formula	space group	case	functional	remark	result
AlMe3 adsorbed on GaN(0001), with H on three in four of the top Ga atoms	-	coverage 0.95 per nm², intact	RPBE-D3//r2SCAN+rVV10	not checked against measurements; the slab has an unscreened polarization field; a bond of the surface opens	adsorption energy referenced to half a gas-phase Al2Me6 dimer -0.80 eV
gaseous Mo(OAc)2	-	name: bis(acetato)molybdenum	B2GP-PLYP-D3(BJ)//ωB97X-D3(BJ)	not checked against measurements; a ground state's spin is unsure	adiabatic EA 0.27 eV; vertical photodetachment energy of the anion 2.30 eV
MeOH adsorbed on hydroxylated β-Ga2O3(010), with 5.8 terminal OH and 5.8 bridging OH per nm²	-	coverage 0.73 per nm², intact	RPBE-D3//r2SCAN+rVV10	not checked against measurements	ΔE_ads (negative means binding) -0.85 eV
reaction Rh(Me-amd)(CO)* → Rh(Me-amd)* + CO* on Al/Rh-terminated RhAl(110)	-	Me-amd: N,N'-dimethylacetamidinate	rev-vdW-DF2	this method puts whole depositions too far uphill	reaction energy at infinite separation of the adsorbed species 0.62 eV
a-InGaZnO₄ functionalized with OH at 6.9 groups/nm²	-	surface In atom (bonded to 4 O; 4.3 Å below the adsorbate-free surface's top heavy atom) beside the adsorbed product of the step O-H* + O-GaMe2* → (O)2GaMe* + CH4 (earlier: GaMe3 binds at O-H and loses Me as CH4), coverage 0.86 per nm²	PBEsol ΔSCF on r2SCAN+rVV10 geometries	its lab check passed, but had no case like this; one small patch, and a learned potential made the glass; the surface is metastable, as it has a lower form; its calibration, in a metal, may not carry over; the product may have lower forms	In 3d5/2 XPS binding energy referred to the vacuum level of the surface before adsorption and calibrated to a single measured peak 449.12 eV
a-InZnO (In:Zn = 1:1)	-	O atom (bonded to 2 In and 2 Zn; 3.93 Å from the defect) at interstitial H (charge +1; as a hydroxyl; nearest metals In at 2.5 Å, In at 2.6 Å, In at 2.9 Å, In at 3.2 Å and Zn at 3.2 Å)	r2SCAN	such values missed their lab check; a learned potential made the glass; includes a lasting rearrangement of the glass; the sign means little, as η is near 1	nuclear quadrupole coupling constant C_Q of ¹⁷O -1.52 MHz; EFG asymmetry parameter η 0.90
slab model of the orthorhombic Pca21 HfO₂ (100) surface (free-standing, 6 cation layers)	-	polar axis c, with 1 NH3 taken up on each face per 25 Å² cell	one-shot HSE06 on r2SCAN+rVV10 orbitals and geometries	not checked against measurements; sensitive to the arrangement of H	ionization potential change ΔI compared with the bare slab (bulk valence band top to vacuum level, both faces averaged) -1.92 eV
gas-phase dissociation Sc(MeCp) → Sc + MeCp	-	-	B2GP-PLYP-D3(BJ)//ωB97X-D3(BJ)	not checked against measurements	energy required to break the bond at T = 0 K 3.43 eV
amorphous Si₃N₄, surface groups: 4.3 NH₂/nm² + 4.3 NH/nm²	-	reaction NH2* + triazole → C2H2N3* + NH3 (triazole = 1,2,4-triazole), 1.16 nm² cell	HSE06-D3(BJ)//r2SCAN+rVV10	r2SCAN+rVV10 missed its lab check on barriers; a lower path may exist; its edge-sharing tetrahedra may be unusually reactive; one patch of a glass that a learned potential made; the slab has a lower form	activation energy Ea referenced to the adsorbed state 1.44 eV; ETS − E(separated reactants) 0.32 eV
(11-24) twin boundary in WC-type WC	-	-	r2SCAN	a lower structure may exist	smallest distance between two C atoms 1.46 angstrom; smallest distance between an carbon atom and any tungsten atom 2.11 angstrom; smallest distance between two W atoms 2.64 angstrom
oxygen–gallium neutral-atom pair in isolation	-	lowest electronic state found, relative to the separate atoms	scalar-relativistic Hartree-Fock	not checked against measurements	energy relative to the separated atoms at R = 0.9 Å 59.54 eV; energy relative to the separated atoms at R = 1 Å 34.91 eV; energy relative to the separated atoms at R = 1.1 Å 19.39 eV; energy relative to the separated atoms at R = 1.2 Å 9.836 eV; energy relative to the separated atoms at R = 1.3 Å 4.230 eV; energy relative to the separated atoms at R = 1.4 Å 1.144 eV
a-InGaO (In:Ga = 1:1)	-	In atom (neighbours O at 2.06, 2.09, 2.12, 2.15 and 2.39 Å; nearest metal In at 3.29 Å; 2.2 Å from the defect) at an O vacancy (charge +2; the missing O was bonded to 2 In and 1 Ga; nearest metals In at 2.2 Å, In at 2.2 Å, Ga at 2.3 Å, Ga at 3.5 Å and Ga at 3.5 Å)	LAK ΔSCF on r2SCAN geometries	not checked against measurements; a learned potential made the glass; without the cell's charged background, about 0.2 eV higher per unit of positive charge	In 3d core-level shift (CLS) from the mean In binding energy in the pristine film 0.67 eV
wurtzite aluminum nitride	P6₃mc	As incorporated on the Al sublattice, charge -3, spin 1/2, about C1 symmetry, nucleus: N with 4 Al at 1.86 to 1.94 Å, 3.17 Å from the atom with the most spin	r2SCAN on HSE06 geometries	this charge is never the stable one; in a test radical the isotropic part was over 25% off the all-electron value	isotropic ¹⁴N hfcc 21.3 MHz; dipolar hyperfine coupling T of ¹⁴N (A∥ = A_iso + 2T) 1.96 MHz
dissociative electron capture by gaseous IrH₂Cl to give IrH₂⁻ and atomic chlorine	-	-	B2GP-PLYP-D3(BJ)//ωB97X-D3(BJ)	not checked against measurements; a ground state's spin is unsure	thermodynamic energy threshold E_thr at 0 K 2.39 eV
Cu	Fm-3m	La on Cu's site at the intrinsic stacking fault on (111)	r2SCAN	-	Bader charge of La at the site nearest the fault plane 1.11 e; nearest-neighbor distance of La on the site nearest the fault plane 2.687 angstrom; Bader charge on La in the bulk-like region far from the fault 1.09 e; shortest bond length of La in the bulk-like region away from the fault 2.686 angstrom; defect relaxation volume away from the fault, in the bulk-like region 22.4 Å^3
scandium monosilicide	Cmcm	substitutional O (O_Si) in the off-centre configuration	r2SCAN	another form has nearly the same energy	relaxation volume V_rel calculated with a supercell of 192 lattice sites -0.1 Å^3; minimum interatomic distance between the defect atom and Sc 1.96 angstrom; off-center displacement of the O defect atom 1.14 angstrom; QTAIM charge of the O defect atom -1.38 e